Calculated properties

- antipolar orthorhombic Pbca ZrO2, polar-phase (111) in-plane lattice, ε∥ = +2%, this phase in its lowest-energy epitaxial orientation: r2SCAN+rVV10 Zr effective coordination number 6.8, mean bond distance of Zr to its bonded neighbours 2.164 angstrom, O effective coordination number 3.4, mean bond distance of O to its bonded neighbours 2.163 angstrom
- Ruddlesden-Popper Sr3Ti2O7 with 1 Zr for Ti in 2 formula units, stress-free, space group C2: r2SCAN+rVV10 (remark: not checked against measurements) effective coordination number (ECoN) of Zr 6, largest Zr displacement magnitude u_max from ideal positions 0.03 angstrom, average Ti–ligand bond length 1.958 angstrom, minimum first-shell bond length R_min of Ti 1.929 angstrom, effective coordination number (ECoN) of Ti 6, largest Ti displacement magnitude u_max from ideal positions 0.07 angstrom
- anatase-phase TiO2 in which zirconium replaces 5 of the titanium atoms in 8 formula units, P2, one SQS, σij = 0: r2SCAN+rVV10 (remark: not checked against measurements) effective coordination number (ECoN) of Zr 5.9, largest Zr displacement magnitude u_max from ideal positions 0.07 angstrom, largest O displacement magnitude u_max from ideal positions 0.17 angstrom
- Zr:HfO2 in the monoclinic P21/c structure at 25% cation substitution, the dopants filling consecutive adjacent cation planes normal to the polar phase's c axis, Hf24Zr8O64 cell at its equilibrium lattice parameters: r2SCAN+rVV10 Zr effective coordination number 6.7, mean bond distance of Zr to its bonded neighbours 2.139 angstrom, Hf effective coordination number 6.7, mean bond distance of Hf to its bonded neighbours 2.127 angstrom, O effective coordination number 3.4, mean bond distance of O to its bonded neighbours 2.131 angstrom
- TiO2/ZrO2 superlattice (anatase structure, (100) orientation), 2 cation layers alternating with 1, no applied stress, C2/m space group: r2SCAN+rVV10 (remark: not checked against measurements) effective coordination number (ECoN) of Zr 5.9, largest Zr displacement magnitude u_max from ideal positions 0.08 angstrom, largest O displacement magnitude u_max from ideal positions 0.16 angstrom
- m-ZrO2 (space group P21/c) with uncompensated oxygen vacancies at 6.25% of oxygen sites, Zr32O60 cell at its equilibrium lattice parameters: r2SCAN+rVV10 Zr effective coordination number 6.3, mean bond distance of Zr to its bonded neighbours 2.139 angstrom, O effective coordination number 3.4, mean bond distance of O to its bonded neighbours 2.139 angstrom
- t-ZrO2 (space group P42/nmc) with uncompensated vacancies on 3.12% of the O sublattice, lattice-matched to the (001) plane of the polar phase at -2% biaxial strain, in its own lowest-energy orientation, Zr32O62 supercell: r2SCAN+rVV10 Zr effective coordination number 6.7, mean bond distance of Zr to its bonded neighbours 2.149 angstrom, O effective coordination number 3.4, mean bond distance of O to its bonded neighbours 2.149 angstrom
- Zr-alloyed RP Sr3Ti2O7 (2 Ti → Zr per 2 f.u.), space group P21/m, lowest-energy configuration sampled, fully relaxed at zero pressure: r2SCAN+rVV10 (remark: not checked against measurements; its symmetry isn't settled) effective coordination number (ECoN) of Zr 6, largest Zr displacement magnitude u_max from ideal positions 0.04 angstrom, average Ti–ligand bond length 1.958 angstrom, minimum first-shell bond length R_min of Ti 1.939 angstrom, effective coordination number (ECoN) of Ti 6, largest Ti displacement magnitude u_max from ideal positions 0.09 angstrom
- polar orthorhombic (Pca21) ZrO2 with N on 3.12% of the anion sites and compensating vacancies on 1.56% of the O sites, stress-free, Zr32O61N2 cell: r2SCAN+rVV10 Zr effective coordination number 6.7, mean bond distance of Zr to its bonded neighbours 2.146 angstrom, O effective coordination number 3.4, mean bond distance of O to its bonded neighbours 2.146 angstrom, N effective coordination number 3.8, mean bond distance of N to its bonded neighbours 2.137 angstrom
- HfO2:Zr (P21/c monoclinic, Zr on 75% of cation sites) with the dopants filling neighbouring cation layers in turn, the layers normal to the b axis of the polar phase, Zr24Hf8O64 cell at its equilibrium lattice parameters: r2SCAN+rVV10 Zr effective coordination number 6.7, mean bond distance of Zr to its bonded neighbours 2.141 angstrom, Hf effective coordination number 6.7, mean bond distance of Hf to its bonded neighbours 2.130 angstrom, O effective coordination number 3.4, mean bond distance of O to its bonded neighbours 2.139 angstrom
- N-doped Pca2₁ ZrO2 with N substituting on 6.25% of the anion sublattice and compensating O vacancies on 3.12% of O sites, Zr32O58N4 cell at its equilibrium lattice parameters: r2SCAN+rVV10 (remark: the polar phase is strongly distorted; a more distorted form of the stress-free polar phase is lower) Zr effective coordination number 6.6, mean bond distance of Zr to its bonded neighbours 2.149 angstrom, N effective coordination number 3.8, mean bond distance of N to its bonded neighbours 2.162 angstrom, O effective coordination number 3.4, mean bond distance of O to its bonded neighbours 2.147 angstrom
- oxygen-deficient ferroelectric o-phase ZrO2 (Pca2_1), uncompensated, O-site vacancy fraction 1.56%, (001) thin film biaxially strained by -2%, Zr32O63 simulation cell: r2SCAN+rVV10 Zr effective coordination number 6.7, mean bond distance of Zr to its bonded neighbours 2.129 angstrom, O effective coordination number 3.4, mean bond distance of O to its bonded neighbours 2.127 angstrom
- perovskite SrTiO3 with 1 Zr for Ti in 4 formula units, (111) film at -2% biaxial strain, space group P1: r2SCAN+rVV10 (remark: not checked against measurements; for one orientation of the dopants) effective coordination number (ECoN) of Zr 6, largest Zr displacement magnitude u_max from ideal positions 0.02 angstrom, average Ti–ligand bond length 1.942 angstrom, minimum first-shell bond length R_min of Ti 1.868 angstrom, effective coordination number (ECoN) of Ti 5.9, largest Ti displacement magnitude u_max from ideal positions 0.09 angstrom
- anatase-phase TiO2 in which zirconium replaces 1 of the titanium atoms in 8 formula units, fully relaxed, space group P-42m: r2SCAN+rVV10 (remark: not checked against measurements) effective coordination number (ECoN) of Zr 5.9, largest Zr displacement magnitude u_max from ideal positions 0.00 angstrom, largest O displacement magnitude u_max from ideal positions 0.12 angstrom
- a (100) superlattice of rutile TiO2 and ZrO2, 3 and 3 cation planes in turn, stress-free, space group P2: r2SCAN+rVV10 (remark: not checked against measurements) effective coordination number (ECoN) of Zr 6, largest Zr displacement magnitude u_max from ideal positions 0.17 angstrom, largest O displacement magnitude u_max from ideal positions 0.21 angstrom
- Ti-site-substituted BaTiO3 in the perovskite structure (3 Zr per 8 f.u.), one SQS supercell relaxed to zero stress, Cm symmetry: r2SCAN+rVV10 (remark: not checked against measurements) effective coordination number (ECoN) of Zr 5.9, largest Zr displacement magnitude u_max from ideal positions 0.06 angstrom, average Ti–ligand bond length 1.932 angstrom, minimum first-shell bond length R_min of Ti 1.838 angstrom, effective coordination number (ECoN) of Ti 4.8, largest Ti displacement magnitude u_max from ideal positions 0.23 angstrom
- polar orthorhombic (Pca21) ZrO2 with Se on 1.56% of the anion sites, Zr32O63Se cell at its equilibrium lattice parameters: r2SCAN+rVV10 Zr effective coordination number 6.7, mean bond distance of Zr to its bonded neighbours 2.152 angstrom, O effective coordination number 3.4, mean bond distance of O to its bonded neighbours 2.149 angstrom, Se effective coordination number 3.5, mean bond distance of Se to its bonded neighbours 2.543 angstrom
- Zr-alloyed RP Sr2TiO4 (1 Ti → Zr per 4 f.u.), fully relaxed, space group P4/m: r2SCAN+rVV10 (remark: not checked against measurements) effective coordination number (ECoN) of Zr 5.9, largest Zr displacement magnitude u_max from ideal positions 0.00 angstrom, average Ti–ligand bond length 1.957 angstrom, minimum first-shell bond length R_min of Ti 1.919 angstrom, effective coordination number (ECoN) of Ti 6, largest Ti displacement magnitude u_max from ideal positions 0.00 angstrom
- rutile TiO2 with 2 Zr for Ti in 8 formula units, one quasi-random cell, stress-free, space group P1: r2SCAN+rVV10 (remark: not checked against measurements) effective coordination number (ECoN) of Zr 6, largest Zr displacement magnitude u_max from ideal positions 0.05 angstrom, largest O displacement magnitude u_max from ideal positions 0.14 angstrom